Calculated properties

MnFe (P-6m2, no. 187), ordered P-6m2 structure with 64% unlike-atom pairs
functional: HISS
remark: doubtful: it includes the strain energy of another functional's geometry
energy relative to the P-3m1 order: -2504 meV/atom